Calculated properties

compound, space group, system, method, remark, result
rock salt lanthanum antimonide, -, -, PET-OMAD-S (machine-learned potential), -, C11 127.1 GPa; C12 24.67 GPa; C44 -2.45 GPa
Ti3P2S3, "P-62m, no. 189", -, PET-OMat-S (machine-learned potential), -, C11 218.6 GPa; C12 107.8 GPa; C13 29.92 GPa; C33 125.5 GPa; C44 -74.39 GPa
bromide of Millon's base, "R3m, no. 160", -, PET-OMat-S+D3(BJ) (machine-learned potential), -, C11 60.11 GPa; C12 52.81 GPa; C13 13.50 GPa; C33 56.87 GPa; C44 -1.47 GPa
CuHgO2, "P3m1, no. 156", -, SevenNet-l3i5 (machine-learned potential), doubtful: it relaxed to a cell whose proportions differ from the given one's by over 8%, C11 133.1 GPa; C12 101.9 GPa; C13 83.77 GPa; C33 189.3 GPa; C44 -10.57 GPa
Ga3NAsSb, P3m1, -, PET-MAD-S 1.6 (machine-learned potential), -, C11 71.84 GPa; C12 83.03 GPa; C13 45.32 GPa; C33 156.1 GPa; C44 32.04 GPa
Ba2OTe, "P3m1, no. 156", -, SevenNet-0 (machine-learned potential), doubtful: the cell is unstable against strain in DFT, C11 17.65 GPa; C12 26.82 GPa; C13 11.48 GPa; C33 59.46 GPa; C44 -4.14 GPa
MgTiO3, P4mm, -, PBE, doubtful: the cell is unstable against strain in DFT, C11 157.0 GPa; C12 33.89 GPa; C13 33.36 GPa; C33 64.96 GPa; C44 -100.5 GPa
KScNb2O6, "P4/mmm, no. 123", -, MACE-MPA-0 (machine-learned potential), -, C11 327.7 GPa; C12 106.6 GPa; C13 94.64 GPa; C33 375.8 GPa; C44 -164.3 GPa
silver metaphosphate, "R3m, no. 160", -, rev-vdW-DF2, -, C11 61.49 GPa; C12 36.02 GPa; C13 7.72 GPa; C33 32.23 GPa; C44 1.06 GPa
sodium oxide, "Pn-3m, no. 224", -, PBE, -, C11 25.83 GPa; C12 31.09 GPa; C44 14.12 GPa
TiRh, "Pm-3m, no. 221", constrained to the MnRh lattice, MACE-MPA-0 (machine-learned potential), -, C11 207.7 GPa; C12 245.8 GPa; C44 64.47 GPa
Ag2CdTiO4, "P-3m1, no. 164", -, MACE-MPA-0 (machine-learned potential), -, C11 130.9 GPa; C12 63.79 GPa; C13 84.13 GPa; C33 254.4 GPa; C44 -0.04 GPa
RbTlO, "P4/nmm, no. 129", -, SevenNet-l3i5+D3(BJ) (machine-learned potential), -, C11 15.97 GPa; C12 18.21 GPa; C13 9.43 GPa; C33 33.09 GPa; C44 4.25 GPa
TiMoGe, R3m, -, SevenNet-0 (machine-learned potential), -, C11 153.5 GPa; C12 131.5 GPa; C13 151.7 GPa; C33 207.0 GPa; C44 42.76 GPa
AgYSTe, R3m, -, SevenNet-l3i5 (machine-learned potential), -, C11 63.27 GPa; C12 55.35 GPa; C13 33.34 GPa; C33 58.74 GPa; C44 -13.93 GPa
BaSrPbSnO6, "P3m1, no. 156", -, MACE-MPA-0 (machine-learned potential), -, C11 43.14 GPa; C12 4.71 GPa; C13 -23.91 GPa; C33 175.5 GPa; C44 -26.38 GPa
GaGeInO4, "R3m, no. 160", -, SevenNet-0 (machine-learned potential), doubtful: the cell is unstable against strain in DFT, C11 90.27 GPa; C12 29.39 GPa; C13 24.02 GPa; C33 110.0 GPa; C44 -13.66 GPa
Li2NbPO6, "R3, no. 146", -, SevenNet-0 (machine-learned potential), -, C11 127.1 GPa; C12 172.8 GPa; C13 8.96 GPa; C33 97.71 GPa; C44 -0.29 GPa
gadolinium scandate, "P3m1, no. 156", -, SevenNet-0 (machine-learned potential), -, C11 204.9 GPa; C12 156.5 GPa; C13 79.14 GPa; C33 134.5 GPa; C44 56.40 GPa
lead selenide, "F-43m, no. 216", -, RPBE, doubtful: the cell is unstable against strain in DFT, C11 33.09 GPa; C12 28.53 GPa; C44 -3.71 GPa
Sr2HfFeO6, "Fm-3m, no. 225", -, SevenNet-0 (machine-learned potential), -, C11 63.30 GPa; C12 116.2 GPa; C44 58.99 GPa
Mn6FeNi7, "P4/mmm, no. 123", -, MEAM (force field), -, C11 70.15 GPa; C12 242.2 GPa; C13 146.0 GPa; C33 202.2 GPa; C44 83.83 GPa
BaCu2PBr, I4mm, -, PET-OMAD-S (machine-learned potential), -, C11 91.05 GPa; C12 0.58 GPa; C13 8.62 GPa; C33 40.80 GPa; C44 -18.77 GPa
CdTiSb2, P3m1, -, MACE-MPA-0 (machine-learned potential), doubtful: it relaxed to a cell whose proportions differ from the given one's by over 8%, C11 44.94 GPa; C12 38.19 GPa; C13 31.08 GPa; C33 113.8 GPa; C44 -0.61 GPa
PbLa3As3S, "P-6m2, no. 187", -, PBEsol, doubtful: the cell is unstable against strain in DFT, C11 37.60 GPa; C12 94.94 GPa; C13 22.98 GPa; C33 100.7 GPa; C44 7.68 GPa
BiGa2N3, "P3m1, no. 156", -, PBE, doubtful: the cell is unstable against strain in DFT, C11 114.0 GPa; C12 187.7 GPa; C13 52.26 GPa; C33 164.1 GPa; C44 -337.9 GPa
Cs2HBr, P4/mmm, -, PET-MAD-S 1.6 (machine-learned potential), -, C11 32.64 GPa; C12 2.93 GPa; C13 2.53 GPa; C33 35.50 GPa; C44 -2.69 GPa
CdHfBi2, "R-3m, no. 166", -, PET-OMat-S (machine-learned potential), -, C11 62.15 GPa; C12 53.65 GPa; C13 12.18 GPa; C33 35.97 GPa; C44 1.20 GPa
Pb4HgSnTe6, "P-3m1, no. 164", -, PBE, doubtful: the cell is unstable against strain in DFT, C11 -44.02 GPa; C12 132.0 GPa; C13 30.43 GPa; C33 56.73 GPa; C44 -229.7 GPa
CuSn4, I4/mmm, -, PET-OMat-S (machine-learned potential), -, C11 75.31 GPa; C12 26.33 GPa; C13 36.83 GPa; C33 50.93 GPa; C44 -16.48 GPa
ordered Ge0.5Si0.5N, "R3m, no. 160", -, PBE+D3(BJ), doubtful: the cell is unstable against strain in DFT, C11 336.0 GPa; C12 89.35 GPa; C13 -0.34 GPa; C33 43.87 GPa; C44 -8.53 GPa
Heusler MnPd2Sb, "Fm-3m, no. 225", -, SevenNet-l3i5 (machine-learned potential), -, C11 104.0 GPa; C12 121.1 GPa; C44 19.96 GPa